crystal & space group & case & method & remark & result \\
\hline
rhombohedral AlLaO3 & - & vacant lanthanum site, overall spin moment 3 μB when the defect charge is 0, 2 μB when it is -1 & HISS & the spin is unsure & mass-weighted lattice relaxation ΔQ between the 0 and -1 charge states 3.26 amu^½ Å; largest shift in atomic position between the relaxed 0 and -1 charge states 0.23 Å \\
monoclinic Ga2O3 & - & vacant oxygen site paired with nitrogen replacing oxygen, first O site 3-coordinate by Ga, mean 1.91 Å, second O site 4-coordinate by Ga, mean 2.01 Å, spin-only moments 1 μB (charge 0) and 0 μB (charge -1), charge -1 in a higher-lying local minimum & HSE06 & one charge is never the lowest (negative U) & mass-weighted lattice relaxation ΔQ between the 0 and -1 charge states 3.57 amu^½ Å; largest shift in atomic position between the relaxed 0 and -1 charge states 0.33 Å \\
beta-Si3N4 & No. 176 & oxygen replacing nitrogen paired with boron replacing silicon, 3-fold Si-coordinated N site, mean distance 1.74 Å, total magnetic moment 1 μB for q = -1 and 0 μB for q = -2, metastable configuration for q = -2 & DD-r²SCAN & one charge is never the lowest (negative U); the pair isn't bound at some charges & mass-weighted lattice relaxation ΔQ between the -1 and -2 charge states 2.08 amu^½ Å; largest shift in atomic position between the relaxed -1 and -2 charge states 0.19 Å \\
ordered Hf0.5Zr0.5O2 & No. 7 & carbon replacing oxygen, O site, 2 Hf + 2 Zr neighbours at a mean 2.19 Å, net moment 1 μB at charge +3 and 0 μB at charge +2 & HSE06 & it has rearranged away from the named sites & mass-weighted lattice relaxation ΔQ between the +3 and +2 charge states 3.12 amu^½ Å; largest shift in atomic position between the relaxed +3 and +2 charge states 0.18 Å \\